DFT results

NiPtFeMn (space group Pmmm), applied [100]–[010] shear of +2.25%
functional: DFT-PBE
magnetic moment: 0.00 μ_B/atom